Simulation summary

[PBEsol ΔSCF on r2SCAN+rVV10 geometries] α-cristobalite SiO2(101) with 4.9 Si-H groups per nm², surface O atom (bonded to 2 Si, and to Al of the adsorbate; 0.1 Å above the adsorbate-free surface's top heavy atom) beside intact adsorbed AlCl3, coverage = 0.61/nm2 (remark: its lab check passed, but had no case like this): O 1s BE (vs. E_vac of the adsorbate-free surface, one-point calibration to experiment) = 538.93 eV, O 1s chemical shift referenced to the substrate's own O 1s line = 1.22 eV
[r2SCAN ΔSCF on r2SCAN+rVV10 geometries] clean rutile TiO2(110) surface, O atom (in C2H3O2; bonded to C, and to Ti of the surface; one of 2 alike) of reacted acetic acid (split into C2H3O2 (on Ti) and H (on O)), coverage = 0.87/nm2 (remark: other products may be lower): O 1s BE (vs. E_vac of the adsorbate-free surface, one-point calibration to experiment) = 537.89 eV, O 1s chemical shift referenced to the substrate's own O 1s line = 1.83 eV, ΔBE_initial(O 1s) vs. substrate peak = 0.57 eV, O 1s core-level shift from the substrate line (final-state part only) = 1.26 eV
[PBEsol ΔSCF on r2SCAN+rVV10 geometries] hydroxyl-covered monoclinic ZrO2(-111) with a bridging OH density of 4.5 × 10¹⁴ cm⁻², surface O atom (bonded to Zr, and to Ta of the adsorbate; 0.1 Å below the adsorbate-free surface's top heavy atom) beside intact adsorbed TaCl5, coverage = 0.75/nm2 (remark: its lab check passed, but had no case like this; a bond of the surface opens): O 1s BE (vs. E_vac of the adsorbate-free surface, one-point calibration to experiment) = 535.12 eV, O 1s chemical shift referenced to the substrate's own O 1s line = 0.29 eV
[PBEsol ΔSCF on r2SCAN+rVV10 geometries] clean β-Ga2O3(010) surface, surface O atom (bonded to 2 Ga, and to Si of the adsorbate; 0.2 Å above the adsorbate-free surface's top heavy atom) beside reacted SiMe2(NMe2)2 (split into C4H12NSi (on Ga and O) and C2H6N (on Ga)), coverage = 0.73/nm2 (remark: its lab check passed, but had no case like this; the surface is metastable, as it has a lower form; other products may be lower): O 1s BE (vs. E_vac of the adsorbate-free surface, one-point calibration to experiment) = 537.54 eV, O 1s chemical shift referenced to the substrate's own O 1s line = 1.12 eV